DFT results

## HfVN2 (P4/mmm), no spin
LDA results
density of states within about 0.4 eV of the Fermi level: 0.720 states/eV per atom

## Sr2HfRuO6 (I4/m, #87)
r²SCAN results
density of states within about 0.4 eV of the Fermi level: 0.243 states/eV per atom
spin polarisation near the Fermi level: -99.94 %
largest spin moment on one atom: 1.162 μB

## RhCo (Fd-3m, #227)
rSCAN results
density of states within about 0.4 eV of the Fermi level: 1.087 states/eV per atom
spin polarisation near the Fermi level: -53.63 %
largest spin moment on one atom: 2.162 μB

## HfTi2VO8 (P2), +1% uniaxial strain along [010]
LDA results
remark: doubtful
density of states within about 0.4 eV of the Fermi level: 0.277 states/eV per atom
spin polarisation near the Fermi level: 79.10 %

## WMoIrO9 (P4mm, #99)
PBE results
remark: doubtful: the average over energy may be far from the value at the Fermi level itself, and can even change the other way
density of states within about 0.4 eV of the Fermi level: 0.297 states/eV per atom

## InAgO (Cmme, #67)
PW91 results
remark: doubtful: the average over energy may be far from the value at the Fermi level itself, and can even change the other way
density of states within about 0.4 eV of the Fermi level: 0.135 states/eV per atom

## Pb3HfNb2O9 (Cmmm, #65), +1% (001) biaxial strain
PBEsol results
density of states within about 0.4 eV of the Fermi level: 0.315 states/eV per atom
energy relative to the unstrained cell: 2.970 meV/atom
mean in-plane stress, positive in tension: 3.666 GPa

## ordered W0.5Mo0.5Al5 (P312, #149), under an applied pressure of 4 GPa
r²SCAN results
density of states within about 0.4 eV of the Fermi level: 0.170 states/eV per atom

## V2WP3 (P-62c, #190)
PBEsol results
density of states within about 0.4 eV of the Fermi level: 0.446 states/eV per atom

## TiMn2 Laves phase, -2.25% (0001) biaxial strain
PBEsol results
density of states within about 0.4 eV of the Fermi level: 1.234 states/eV per atom
energy relative to the unstrained cell: 15.95 meV/atom
mean in-plane stress, positive in tension: -9.266 GPa

## Fe5NiO8 (F-43m, #216)
PBE results
density of states within about 0.4 eV of the Fermi level: 0.734 states/eV per atom
spin polarisation near the Fermi level: -17.93 %
largest spin moment on one atom: 3.534 μB

## HfZrTi2Si2Ge2 (Pm)
PBEsol results
density of states within about 0.4 eV of the Fermi level: 0.374 states/eV per atom

## Hf6C5 (C2/m, #12)
LAK results
density of states within about 0.4 eV of the Fermi level: 0.200 states/eV per atom

## Sr2Cu3InO7 (Pmmm)
PBEsol results
density of states within about 0.4 eV of the Fermi level: 0.285 states/eV per atom

## δ-MoN (P63mc), -1% uniaxial strain along [0001]
r²SCAN results
remark: doubtful: the average over energy may be far from the value at the Fermi level itself, and can even change the other way
density of states within about 0.4 eV of the Fermi level: 0.358 states/eV per atom

## NbSn2 (Fddd, #70)
PBE results
density of states within about 0.4 eV of the Fermi level: 0.547 states/eV per atom

## PdNiSi2 (Pmm2), -2.25% uniaxial strain along [001]
r²SCAN results
density of states within about 0.4 eV of the Fermi level: 0.252 states/eV per atom

## α-SnO (P4/nmm, #129)
vdW-DF-C09 results
density of states within about 0.4 eV of the Fermi level: 0.048 states/eV per atom

## W3MoGeSi7 (Pmm2, #25), +1.5% shear deformation between [001] and [010]
r2SCAN+rVV10 results
density of states within about 0.4 eV of the Fermi level: 0.106 states/eV per atom

## ordered PtS0.5Se1.5 (P2/m, #10)
LDA results
density of states within about 0.4 eV of the Fermi level: 0.285 states/eV per atom

## TiMo2SnSe8 (C2/m, #12), uniaxial strain ε = -1% along [001]
GFN1-xTB (tight binding) results
remark: doubtful: it relaxed to a cell whose proportions differ from the given one's by over 8%
density of states within about 0.4 eV of the Fermi level: 0.839 states/eV per atom
energy relative to the unstrained cell: 0.262 meV/atom
uniaxial stress, positive in tension: -0.434 GPa

## CaCo4O8 (R-3m, #166)
PBE results
remark: doubtful
density of states within about 0.4 eV of the Fermi level: 0.541 states/eV per atom

## ZrRu6Si6 (P6/mmm), on the lattice of ZrCo6Si6
r²SCAN results
density of states within about 0.4 eV of the Fermi level: 0.676 states/eV per atom

## Mo2WN3 (Cmc21, #36)
r²SCAN results
density of states within about 0.4 eV of the Fermi level: 0.442 states/eV per atom

## monoclinic Nb6C5
PBE results
density of states within about 0.4 eV of the Fermi level: 0.354 states/eV per atom

## TiVO4 (P21/c, #14)
PBEsol results
density of states within about 0.4 eV of the Fermi level: 0.421 states/eV per atom
spin polarisation near the Fermi level: 81.91 %
largest spin moment on one atom: 0.907 μB

## RuCoSi (Pm, #6)
r2SCAN+rVV10 results
density of states within about 0.4 eV of the Fermi level: 0.828 states/eV per atom

## VSnSe4 (P2/m, #10)
PBE+rVV10L results
density of states within about 0.4 eV of the Fermi level: 0.608 states/eV per atom
largest spin moment on one atom: 1.074 μB

## MoSiC2 (P3m1, #156), +1.5% (11-20) biaxial strain
PBEsol results
density of states within about 0.4 eV of the Fermi level: 0.448 states/eV per atom
energy relative to the unstrained cell: 6.152 meV/atom
mean in-plane stress, positive in tension: 6.257 GPa

## Ta2NbCo9 (P-3m1, #164), under an applied pressure of 2.5 GPa
LDA results
density of states within about 0.4 eV of the Fermi level: 1.056 states/eV per atom

## Al3Nb3As8 (P-6)
PBEsol results
density of states within about 0.4 eV of the Fermi level: 0.406 states/eV per atom

## RhPt3O8 (P2/m, #10)
r²SCAN results
remark: doubtful
density of states within about 0.4 eV of the Fermi level: 0.254 states/eV per atom
spin polarisation near the Fermi level: -45.46 %